Simulation summary

With r2SCAN-D4//ωB97X-D3(BJ), we obtain for the BF⁺ + NH$_3$ + 2e⁻ channel in electron ionization of gas-phase BF(NH$_3$) (remark: not checked against measurements) a minimum energy thermochemically required for the reaction at 0 K of 10.77 eV. With r2SCAN-D4//ωB97X-D3(BJ), we obtain for dissociative electron ionisation of isolated C$_2$F$_5$CN (products: C$_2$F$_5$, CN⁺, 2 e⁻) (parent molecule: pentafluoropropionitrile) a minimum energy thermochemically required for the reaction at 0 K of 18.42 eV.